- ordered In1.5Ga0.5Se3 (R3, rhombohedral): DFT-PBEsol (remark: without LO-TO splitting) top zone-centre optical mode 210 cm-1